DFT results

compound	system	method	isotropic hyperfine parameter A_iso of ¹⁴N [MHz]	¹⁴N anisotropic hyperfine constant b (A∥ = a + 2b) [MHz]	CQ(¹⁴N) [MHz]	Voronoi spin population of the atom [electrons]
w-AlN	Ga–Li defect pair (Ga_Al–Li_Al), charge +1, spin 3/2, about Cs symmetry, nucleus: N with 3 Al at 1.87 Å and 1 Li at 2.01 Å, 3.28 Å from the atom with the most spin	DD-PBE0 on HSE06 geometries	5.35	3.62	1.42	0.261